DFT results

Task: estimate the HSE06 ΔSCF on r2SCAN+rVV10 geometries result for a Si atom (in ClH2Si; bonded to 2 H and Cl, and to O of the surface) of reacted SiH2Cl2 (split into ClH2Si (on O and Zr) and Cl (on Zr)) on bare monoclinic ZrO2(-111) (coverage 0.75 per nm²) (remark: its lab check passed, but had no case like this; other products may be lower).
Answer: core-level Si 2p3/2 binding energy (from the vacuum level of the adsorbate-free surface, calibrated to one measured line) 107.36 eV

Q: What does LAK with a full core hole on r2SCAN geometries give for an O atom (neighbours Ga at 1.82 Å (which has 4 O), In at 2.10 Å (4 O), In at 2.23 Å (5 O); 3.16 Å from the defect) at an O vacancy (charge +2; the missing O was bonded to 1 In and 2 Zn; nearest metals In at 2.3 Å, Zn at 2.5 Å, Zn at 2.8 Å, Ga at 3.2 Å and Ga at 3.4 Å) in a-InGaZnO4 at a low density of 4.75 g/cm³ (broadening = 1 eV, energy calibrated to expt. ZnO peak) (remark: such values missed their lab check; a learned potential made the glass)?
A: The peak energy of the O K-edge absorption (5th of 6 peaks) is 540.8 eV and the peak energy of the O K-edge absorption (6th of 6 peaks) is 544.0 eV.

Q: What does r2SCAN meta-GGA give for an In atom (neighbours O at 2.04, 2.06, 2.06, 2.13 and 2.64 Å; nearest metal Zn at 2.81 Å; 4.97 Å from the defect) at an O vacancy (charge +1; the missing O was bonded to 2 In and 1 Ga; nearest metals Ga at 1.8 Å, In at 2.5 Å, In at 2.5 Å, Zn at 2.9 Å and Ga at 3.0 Å) in a-InGaZnO (In:Ga:Zn = 2:3:1) (remark: not checked against measurements; a learned potential made the glass; it may ionize in a larger cell; this method's Ga and In couplings were 30 to 70% too small in two measured radicals; the isotropic part lacks core polarization; this form is never the stable one in HSE06)?
A: The isotropic ¹¹⁵In hyperfine coupling is 306 MHz, the principal ¹¹⁵In hyperfine value (smallest in size) is 300 MHz, the principal ¹¹⁵In hyperfine value (middle in size) is 301 MHz and the principal ¹¹⁵In hyperfine value (largest in size) is 316 MHz.

Task: estimate the transition-state theory on optB88-vdW//r2SCAN+rVV10 (no better than guessing on published processes) result for the initial uptake of tricarbonyl(trimethylenemethane)ruthenium after the inhibitor CF3COOH (100 Pa; a full layer wherever it stays) on adsorbate-free TiN(100) versus a-Si3N4 with coverages of 4.3 NH2 nm⁻² and 4.3 NH nm⁻² (precursor pressure at the surface 10 Pa) (remark: r2SCAN+rVV10 missed its lab check on sticking probabilities; first steps on ideal surfaces, not a film's selectivity; one patch of a glass that a learned potential made; the slab has a lower form; this approach missed its lab check on selectivity; uptake on Si3N4 is rough; uptake on TiN(100) may be too low).
Answer: log10 of the uptake rate on TiN(100) over that on Si3N4 (150 °C) -53.9, log10 of the uptake rate on TiN(100) over that on Si3N4 (250 °C) -44.0 and log10 of the uptake rate on TiN(100) over that on Si3N4 (350 °C) -37.3

Q: What does LAK on r2SCAN geometries give for 4H-SiC (P63mc) with Bi on 6.25% of the C sites (3.0×10²¹ cm⁻³) (periodic array of neutral dopants, site beside 4 Si (hexagonal), at the undoped r2SCAN lattice, site symmetry 3m, no spin-orbit coupling) (remark: not checked against measurements; another form is close in energy, and other methods may prefer it; the valence band edge is ill-defined)?
A: The calculated mean energy of the second-lowest minority-spin impurity band in the gap (above the valence band edge) is 1.45 eV, the calculated bottom of the second-lowest minority-spin impurity band in the gap (above the valence band edge) is 0.63 eV, the calculated top of the second-lowest minority-spin impurity band in the gap (above the valence band edge) is 2.54 eV, the filling of the second-lowest minority-spin impurity band in the gap is 95 %, the share on Bi of the second-lowest minority-spin impurity band in the gap is 33 % and the share on Bi's neighbors of the second-lowest minority-spin impurity band in the gap is 24 %.

Q: What does r2SCAN-D4/SMD//B3LYP-D4 with 12 explicit outer waters give for the aqueous equilibrium [TaO(OH)4(H2O)]⁻ + C6H8O7 ⇌ [Ta(C6H5O7)(OH)3]⁻ + 3 H2O (ligand, in any protonation state: citrate) (remark: not checked against measurements, and ωB97M-V/SMD's mean absolute error on binding constants is 1.8 log units)?
A: The log10 of the equilibrium constant at 25 °C is 15.3.

Q: What does r2SCAN+rVV10//rev-vdW-DF2 give for CH-covered Si-terminated PtSi(011) (cell axes b < a < c) (1.58 nm² of surface per periodic cell) (remark: not checked against measurements; the surface itself rearranges; may be too high, as it was run without spin)?
A: The mean formation energy per adsorbate (7.6 per nm², against CH4(g) and H2(g)) is 1.88 eV, the mean formation energy per adsorbate (8.2 per nm², against CH4(g) and H2(g)) is 1.95 eV and the mean formation energy per adsorbate (10.1 per nm², against CH4(g) and H2(g)) is 2.03 eV.

Q: What does scalar-relativistic r2SCAN give for the Rh + Hf system (two neutral atoms in free space) (lowest electronic state found, relative to the separated-atom limit) (remark: not checked against measurements; lacks spin-orbit coupling, which matters here)?
A: The interaction energy (1.8 Å apart) is -3.101 eV and the interaction energy (2 Å apart) is -4.971 eV.

Task: estimate the HSE06 on r2SCAN geometries result for an In atom (bonded to 5 O at 2.08 to 2.16 Å) in a-InGaZnO (In:Ga:Zn = 2:1:2) (defect-free quenched configuration #2) (remark: such values missed their lab check, which had only other elements; a learned potential made the glass).
Answer: quadrupole coupling C_Q of ¹¹⁵In 109 MHz

Task: estimate the ωB97M-V//PBE0-D3(BJ) result for the gas-phase reaction Zn(tBu)2 → Zn(tBu) + tBu (remark: this method missed its lab check).
Answer: bond dissociation enthalpy at 298 K 231.9 kJ/mol, Gibbs energy of reaction at 298 K and 1 bar 173 kJ/mol, Gibbs energy of reaction at 500 K and 1 bar 131 kJ/mol and Gibbs energy of reaction at 700 K and 1 bar 90 kJ/mol

Task: estimate the HSE06 on r2SCAN+rVV10 geometries result for Si-substituted HfO2 (monoclinic, P21/c) with a Si cation fraction of 6.25% (epitaxial constraint: polar phase (111), biaxial strain +1%, orientation of lowest energy for this phase, 1 SQS, Hf30Si2O64) (remark: not checked against measurements; the monoclinic phase is strongly distorted).
Answer: calculated band gap (counting any defect levels) 6.23 eV

Q: What does HSE06 on r2SCAN geometries give for an H atom (neighbours Zn at 1.71 Å (which has 3 O), Zn at 1.78 Å (4 O), Zn at 2.05 Å (4 O); nearest O at 2.52 and 2.60 Å) at interstitial H (charge 0; as H on metal; nearest metals Zn at 1.7 Å, Zn at 1.8 Å, Zn at 2.1 Å, Zn at 3.5 Å and Ga at 3.5 Å) in a-InGaZnO (In:Ga:Zn = 2:1:3) (remark: a learned potential made the glass; the structure isn't a minimum in HSE06; this form is never the stable one in HSE06)?
A: The net s spin on the atom (in its PAW sphere) is 0.148 electrons.

Q: What does HSE06 hybrid DFT give for a cadmium substitutional on tin in rutile SnO2?
A: The distance from the Cd atom to its nearest neighbour, O (charge 0) is 2.12 Å, the displacement of the Cd atom from the lattice site (charge 0) is 0.00 Å, the distance from the Cd atom to its nearest neighbour, O (charge -1) is 2.15 Å, the displacement of the Cd atom from the lattice site (charge -1) is 0.00 Å, the distance from the Cd atom to its nearest neighbour, O (charge -2) is 2.19 Å and the displacement of the Cd atom from the lattice site (charge -2) is 0.00 Å.

Task: estimate the r2SCAN+rVV10 result for the reaction [C5H14NSi]* + HfCp2Cl2 → Cl* + [C5H14NSi]Hf(C5H5)2Cl* (HfCp2Cl2 = dichlorobis(cyclopentadienyl)hafnium) at a full inhibitor layer of (dimethylamino)trimethylsilane (bound by SiMe3(NMe2) → SiC5H14N* + ½ H2; 1.9 per nm²) on Ru (0001), bare (cell footprint 1.57 nm²) (remark: an unconfirmed saddle).
Answer: reacting Hf-N distance at the transition state 2.53 Å, reacting Hf-Cl distance at the transition state 3.04 Å and reacting Cl-Ru distance at the transition state 3.62 Å

Task: estimate the DFT (PBEsol) result for brookite TiO2 with 2 Ga substituting for Ti and 1 O vacancy per 8 formula units (lowest-energy configuration found, zero stress) (remark: the same calculation in r2SCAN+rVV10 missed its lab check; these methods wrongly put other TiO2 phases below rutile; the brookite cell's phonons weren't tested).
Answer: energy relative to the rutile phase -41.9 meV per formula unit

Q: What does HSE06 ΔSCF on r2SCAN+rVV10 geometries give for a C atom (in C6H18HfN3; bonded to 3 H and N; one of 6 alike) of the adsorbed product of the step O-H* + Hf(NMe2)4 → O-Hf(NMe2)3* + HNMe2 on OH-terminated MgO(111) with a bridging OH density of 13.1 nm⁻² (adsorption density 1.09 nm⁻²) (remark: not checked against measurements; the product may have lower forms)?
A: The core-level C 1s binding-energy shift (relative to C bonded to 3 H and N in gaseous Hf(NMe2)4) is -2.78 eV.

Task: estimate the rev-vdW-DF2 result for CHNH2 adsorbed on Si-terminated ZrSi2(021) (axes c < a < b) (remark: this method missed its lab check).
Answer: formation energy (against CH4(g), NH3(g) and H2(g)) 0.66 eV

Task: estimate the r2SCAN+rVV10 result for wurtzite Al0.75Sc0.25N with Zr on 6.25% of the cation sites and compensating vacancies on 2.08% of the cation sites ((0001) film at +2% biaxial strain, one quasi-random Al32Sc12Zr3N48 cell) (remark: not checked against measurements).
Answer: longitudinal sound speed along c at open circuit 8.43 km/s

Q: What does ωB97M-V/SMD//B3LYP-D4 give for the Si(NH2)2F-NHSiH3 + H3PO4 reaction in water (Si–N bond breaking, silicon nitride cluster model) (3 additional explicit H₂O, etchant at 1 mol L⁻¹, associative reaction path) (remark: this method missed its lab check)?
A: The Gibbs energy of the third intermediate relative to the separated reactants (adduct, 25 °C) is -52.1 kJ/mol, the Gibbs energy of the fourth transition state relative to the separated reactants (3 H transfers, 25 °C) is -45.1 kJ/mol, the Gibbs energy of the fourth intermediate relative to the separated reactants (adduct, 25 °C) is -92.8 kJ/mol, the Gibbs energy of the fifth transition state relative to the separated reactants (Si-N breaks, 25 °C) is -66.0 kJ/mol and the Gibbs energy of the product complex relative to the separated reactants (25 °C) is -88.7 kJ/mol.

Task: estimate the r2SCAN on r2SCAN+rVV10 geometries result for an Al atom (bonded to 2 C and Cl, and to O of the surface) of intact adsorbed AlMe2Cl on (2×1)-reconstructed Si(100) surface with one Si–OH and one Si–H per dimer, all Si–OH on the same side of the row (adsorption density 0.85 nm⁻²).
Answer: Bader charge of Al (ground state) 2.34 e, Bader charge of Al (with the core hole, counting its charge) 2.47 e and adsorbate's gain of Bader electrons with the core hole (which overstates the charge transfer) 0.15

Q: What does rev-vdW-DF2 give for C2(ads) on NiSi2(111) with Si termination (remark: this method missed its lab check)?
A: The formation energy (against CH4(g) and H2(g)) is 4.53 eV.

Task: estimate the r2SCAN+rVV10 result for pyridine adsorbed on β-Si3N4(0001) with 6.0 OH and 6.0 NH per nm² (non-dissociative adsorption, θ = 0.67 nm⁻²) (remark: the surface is metastable, as it has a lower form).
Answer: shortest hydrogen bond (O-H···N, from the surface's H to the acceptor) 1.61 Å

Q: What does ωB97X-D3(BJ) give for gaseous CrBr⁺ (quintet, cation of: chromium monobromide)?
A: The Cr-Br distance is 2.256 Å.

Q: What does r2SCAN-D4//ωB97X-D3(BJ) give for the gas-phase dissociative ionization e⁻ + IrCp(C2H4) → Ir(C2H4)⁺ + Cp + 2 e⁻ (remark: not checked against measurements)?
A: The thermochemical threshold energy at 0 K is 11.38 eV.

Q: What does RPBE//rev-vdW-DF2 give for the reaction Mo(N(CH3)2)4* → Mo(N(CH3)2)3* + N(CH3)2* on Si-terminated tetragonal MoSi2(112) precovered with 3.6 N(CH3)2 per nm² (1.65 nm² of surface per periodic cell) (remark: the clean surface's value is doubtful; DFT didn't follow the whole path; it binds differently on the clean surface)?
A: The energy of the transition state less that on the clean surface, both relative to the gas is 6.17 eV.

Q: What does r2SCAN+rVV10//rev-vdW-DF2 give for Ru(CO)2(ads) on RuAl(100) with Al termination (remark: the same calculation in rev-vdW-DF2 missed its lab check)?
A: The formation energy (against Ru(s), CH4(g), H2O(g) and H2(g)) is 3.11 eV.

Task: estimate the r2SCAN ΔSCF result for an N atom (bonded to 6 Ti at 2.11 to 2.13 Å; 4.2 Å into the electrode from the electrode's outer plane) in a stack of amorphous HfO2 between TiN(001) electrodes (remark: atoms' shifts narrowly missed their lab check; one small model of the interface; the stack has a lower, rebuilt form).
Answer: core-level N 1s binding energy (from the Fermi level, calibrated to one measured line) 397.13 eV and core-level N 1s binding-energy shift (relative to the mean line inside the electrode) 0.00 eV

Q: What does r2SCAN+rVV10 give for an O atom (in C2H3O2; bonded to C; accepting an H bond from O) of reacted acetic acid (split into C2H3O2 (on Al) and H (on O)) on bare α-Al2O3(0001) (coverage 0.73 per nm²) (remark: other products may be lower)?
A: The bond length O-C is 1.24 Å, the hydrogen-bond length from H to its acceptor (accepted from O) is 1.52 Å and the height above the adsorbate-free surface's top heavy atom is 2.3 Å.

Q: What does B2GP-PLYP-D3(BJ)//ωB97X-D3(BJ) give for gaseous Ni(dmamp)2 (name: bis(1-dimethylamino-2-methyl-2-propoxo)nickel) (remark: not checked against measurements; spin-contaminated)?
A: The vertical ionization energy is 6.65 eV.

Q: What does PBE0-D3(BJ)//ωB97X-D3(BJ) give for the gas-phase dissociation B(iPr)Cl2 → BCl2 + iPr (remark: not checked against measurements)?
A: The bond dissociation energy at 0 K is 4.04 eV.

Q: What does r2SCAN+rVV10//rev-vdW-DF2 give for rhombohedral VI3 (remark: not checked against measurements; open d shells are described poorly without a U)?
A: The harmonic enthalpy of formation at 298 K (from solid V and I2 gas at 1 bar) is -0.995 eV/atom.

Q: What does r2SCAN meta-GGA give for substitutional V on the Cu site at the (111) intrinsic stacking fault in Cu (Fm-3m) (remark: not checked against measurements)?
A: The segregation energy (on the site nearest the fault plane, negative if bound) is 0.020 eV and the segregation energy (on the lowest site near the fault, negative if bound) is -0.010 eV.